Simulation summary

- one Sr atom on a free-standing octahedral (1T) PtSe₂ monolayer missing one Se atom from its upper face: rev-vdW-DF2 on r²SCAN+rVV10 geometries (remark: not checked against measurements) penetration barrier from above, relative to the landing site 2.35 eV, Eb(bottom→top) through the sheet, referenced to the landing site 1.80 eV
- Cr single atom + 2 V_Se2 (adjacent columns) in free-standing 1H-MoSe₂ monolayer: HSE06+rVV10 on r²SCAN+rVV10 geometries (remark: not checked against measurements; assumes that the spin changes freely; leaving the opening costs more) penetration barrier through the sheet from the landing site 0.36 eV, penetration barrier through the sheet from the most stable site 0.37 eV
- one Se atom on free-standing monolayer h-BN with a four-atom hole (one N and its three neighbours) whose 6 rim atoms are replaced by O: rev-vdW-DF2 on r²SCAN+rVV10 geometries (remark: r2SCAN+rVV10 missed the one such barrier measured; the atom probably desorbs more easily than it passes; partly strain, at r2SCAN+rVV10's lattice constant) penetration barrier through the sheet from the landing site 1.30 eV
- one lead atom on free-standing monolayer 1H-WSe₂ with oxygen in place of one selenium of the upper face: RPBE on r²SCAN+rVV10 geometries (remark: not checked against measurements; assumes that the spin changes freely) penetration barrier from above, relative to the landing site 6.00 eV, Eb(bottom→top) through the sheet, referenced to the landing site 6.05 eV
- one Sc atom on a free-standing octahedral (1T) PtS₂ monolayer missing one S atom from its upper face: RPBE on r²SCAN+rVV10 geometries (remark: not checked against measurements; from below, a trap on the path costs more to leave) penetration barrier from above, relative to the landing site 1.58 eV, Eb(bottom→top) through the sheet, referenced to the landing site 1.23 eV
- In on free-standing pristine graphene under +2% biaxial strain (tensile): rev-vdW-DF2 on r²SCAN+rVV10 geometries (remark: not checked against measurements) penetration barrier through the sheet from the landing site 11.36 eV
- Sr single atom on freestanding graphene with a one-hexagon pore whose 6 edge atoms are singly passivated by F: rev-vdW-DF2 on r²SCAN+rVV10 geometries (remark: not checked against measurements; a trap on the path costs more to leave; leaving the opening costs more) penetration barrier through the sheet from the landing site 0.19 eV
- one F atom on free-standing graphene with a divacancy whose 4 rim atoms are replaced by N: rev-vdW-DF2 on r²SCAN+rVV10 geometries (remark: r2SCAN+rVV10 missed the one such barrier measured; the atom probably desorbs more easily than it passes; partly strain, at r2SCAN+rVV10's lattice constant) penetration barrier through the sheet from the landing site 2.07 eV
- one Nb adatom on free-standing monolayer 1T-PtSe₂ with one Pt vacancy: rev-vdW-DF2 on r²SCAN+rVV10 geometries (remark: not checked against measurements; may not be converged; a trap on the path costs more to leave; from below, a trap on the path costs more to leave) penetration barrier from above, relative to the landing site 0.31 eV, Eb(bottom→top) through the sheet, referenced to the landing site 3.84 eV
- one Se atom on free-standing graphene with a four-atom hole (one C and its three neighbours): r²SCAN+rVV10 (remark: r2SCAN+rVV10 missed the one such barrier measured; bonds of the sheet break open; a lower site may be missing; only between two bound sites, not for getting free) penetration barrier through the sheet from the landing site 0.40 eV
- single Hf atom on free-standing ML 1T-TiS₂ with a top-bottom S vacancy pair at the shortest possible separation: rev-vdW-DF2 on r²SCAN+rVV10 geometries (remark: not checked against measurements; the empty opening is metastable; a trap on the path costs more to leave) penetration barrier through the sheet from the landing site 0.51 eV
- Pb adatom on a free-standing 1H-MoTe₂ monolayer with a V_Te2 column vacancy (top and bottom Te of the same column missing): r²SCAN+rVV10 (remark: not checked against measurements; leaving the opening costs more) penetration barrier through the sheet from the landing site 1.11 eV